{"compound": "Ga2MgSe2Te2", "space_group": "P1, #1", "method": "PBEsol", "aggregate shear-wave velocity VS [km/s]": 1.851, "θD^el [K]": 201.5}
{"compound": "ordered In0.25Ga0.25Al0.5As0.5Sb0.5", "space_group": "P2, #3", "method": "PBEsol", "aggregate shear-wave velocity VS [km/s]": 2.505, "θD^el [K]": 276.6}